First-principles data

Pd3S8 in R-3; r2SCAN; r2SCAN resistivity of a square wire of width 8 nm at room temperature, including any spin-orbit correction: 64.5 μΩ cm; r2SCAN Drude scattering time τ of electrons at room temperature, including any SOC correction: 8.6 fs; Ziman resistivity ρ_e-ph at T = 77 K (r²SCAN plus SOC correction, if any): 6.06 μΩ cm; unscreened free-carrier plasma energy (r2SCAN meta-GGA, any SOC correction included): 3.65 eV; phonon-limited temperature coefficient of resistivity α (300 K): 0.379 % per K; r2SCAN electrical resistivity anisotropy ratio (max/min, including any SOC correction): 1.07
YZrPd6 in Fm-3m, spin-orbit: if heavy; r2SCAN; r2SCAN resistivity of a square wire of width 8 nm at room temperature, including any spin-orbit correction: 17.1 μΩ cm
YCo2Si2 in I4/mmm, spin-orbit: if heavy; r2SCAN; r2SCAN resistivity of a square wire of width 8 nm at room temperature, including any spin-orbit correction: 17.4 μΩ cm
Ti3AlN in Cmcm, spin-orbit: if heavy; r2SCAN; r2SCAN resistivity of a square wire of width 8 nm at room temperature, including any spin-orbit correction: 19.5 μΩ cm
Sc2NS in P63/mmc, spin-orbit: if heavy; r2SCAN; r2SCAN resistivity of a square wire of width 8 nm at room temperature, including any spin-orbit correction: 27.5 μΩ cm
Pd2AgCd in I4/mmm, spin-orbit: if heavy; r2SCAN; r2SCAN resistivity of a square wire of width 8 nm at room temperature, including any spin-orbit correction: 16.1 μΩ cm
YAlC in Cmcm; r2SCAN; r2SCAN resistivity of a square wire of width 8 nm at room temperature, including any spin-orbit correction: 41.1 μΩ cm; r2SCAN Drude scattering time τ of electrons at room temperature, including any SOC correction: 28.8 fs; Ziman resistivity ρ_e-ph at T = 77 K (r²SCAN plus SOC correction, if any): 1.87 μΩ cm; unscreened free-carrier plasma energy (r2SCAN meta-GGA, any SOC correction included): 2.77 eV; r2SCAN phonon-limited temperature coefficient of resistivity α at room temperature with any correction for spin-orbit coupling: 0.459 % per K; resistivity anisotropy ρ_max/ρ_min: 2.29
TiCo4Be3 in P4/mmm, spin-orbit: if heavy; r2SCAN; r2SCAN resistivity of a square wire of width 8 nm at room temperature, including any spin-orbit correction: 13.6 μΩ cm
PdBe5 in F-43m, spin-orbit: if heavy; r2SCAN; r2SCAN resistivity of a square wire of width 8 nm at room temperature, including any spin-orbit correction: 59.6 μΩ cm
LiCa2Mg3 in R-3m; r2SCAN; r2SCAN resistivity of a square wire of width 8 nm at room temperature, including any spin-orbit correction: 19.9 μΩ cm; r2SCAN Drude scattering time τ of electrons at room temperature, including any SOC correction: 19.5 fs; Ziman resistivity ρ_e-ph at T = 77 K (r²SCAN plus SOC correction, if any): 1.30 μΩ cm; unscreened free-carrier plasma energy (r2SCAN meta-GGA, any SOC correction included): 5.19 eV; r2SCAN phonon-limited temperature coefficient of resistivity α at room temperature with any correction for spin-orbit coupling: 0.370 % per K; r2SCAN electrical resistivity anisotropy ratio (max/min, including any SOC correction): 1.54
Sc2ZnC in P4/nmm, spin-orbit: if heavy; r2SCAN; r2SCAN resistivity of a square wire of width 8 nm at room temperature, including any spin-orbit correction: 39.2 μΩ cm
Sr2Y3N4 in R-3m, spin-orbit: if heavy; r2SCAN; r2SCAN resistivity of a square wire of width 8 nm at room temperature, including any spin-orbit correction: 34.5 μΩ cm
NiCu2Zn in I4/mmm, spin-orbit: if heavy; r2SCAN; r2SCAN resistivity of a square wire of width 8 nm at room temperature, including any spin-orbit correction: 11.9 μΩ cm
K2LaC6S2 in P-3m1, spin-orbit: if heavy; r2SCAN; r2SCAN resistivity of a square wire of width 8 nm at room temperature, including any spin-orbit correction: 20.7 μΩ cm
LiZr2ON2 in I4/mmm, spin-orbit: if heavy; r2SCAN; r2SCAN resistivity of a square wire of width 8 nm at room temperature, including any spin-orbit correction: 33.3 μΩ cm
V2MoN3 in P-6m2, spin-orbit: if heavy; r2SCAN; r2SCAN resistivity of a square wire of width 8 nm at room temperature, including any spin-orbit correction: 23.5 μΩ cm